## BaIrPdO6 [P312], neutral Ba_{i}, 27 atoms/cell
DFT-PBEsol results
density of states within about 0.4 eV of the Fermi energy: 0.534 states/eV per atom
near-E_F spin polarization: -4.59 %
net spin magnetization integrated over the cell: 5.08 Bohr magnetons
highest spin magnetic moment among all atomic sites: 0.676 Bohr magnetons

## Co4CuAg5Al4 [P-1]
MGGAC results
density of states within about 0.4 eV of the Fermi energy: 0.555 states/eV per atom

## Ti2Au3 [I4/mmm]
DFT (r2SCAN) results
density of states within about 0.4 eV of the Fermi energy: 0.725 states/eV per atom
near-E_F spin polarization: 27.31 %
highest spin magnetic moment among all atomic sites: 0.684 Bohr magnetons

## Zr2Si [I4/mcm], Cr_{Zr}, dopant: Cr, 25%
TM results
density of states within about 0.4 eV of the Fermi energy: 0.751 states/eV per atom
near-E_F spin polarization: 21.21 %
net spin magnetization integrated over the cell: 1.844 Bohr magnetons
highest spin magnetic moment among all atomic sites: 2.762 Bohr magnetons

## PdF5 [C2/c], neutral V_{F} (site 2 of 3), 36 atoms/cell
rVV10 results
density of states within about 0.4 eV of the Fermi energy: 0.929 states/eV per atom

## BaSnZnSb2 [Cmc21]
OFR2 results
density of states within about 0.4 eV of the Fermi energy: 0.137 states/eV per atom

## BaSr3Au4Sn2 [C2]
DFT (LDA) results
density of states within about 0.4 eV of the Fermi energy: 0.364 states/eV per atom

## TiS [P63/mmc], Sb_{Ti}, 1 out of 18
DFT-PBEsol results
density of states within about 0.4 eV of the Fermi energy: 0.603 states/eV per atom